Calculated properties

methylated amorphous SiO2 (a model of SiOCH), with 2.8 Si-CH3 and 1.4 OH per nm², carrying the product of O-H* + Ru(EtCp)(dmpd) → O-Ru(EtCp)* + Hdmpd, reaction Ru(EtCp)* + H2 → RuH(EtCp)* + H* (with that H on an atom that held the fragment), at a gas pressure of 10 Pa, in a 1.45 nm² simulation cell / transition-state theory on ωB97M-V//r²SCAN+rVV10 (remark: not checked against measurements; one patch of a glass that a learned potential made; the precursor's own reaction is doubtful; the product can fall back, so it assumes a further step that takes 1 s; the slab may have a lower form) / common logarithm of the net per-site reaction rate in s⁻¹ at 150 °C, competition from other reactions ignored -15.3 / common logarithm of the net per-site reaction rate in s⁻¹ at 250 °C, competition from other reactions ignored -14.3 / common logarithm of the net per-site reaction rate in s⁻¹ at 350 °C, competition from other reactions ignored -13.7 / common logarithm of the net per-site reaction rate in s⁻¹ at 450 °C, competition from other reactions ignored -13.2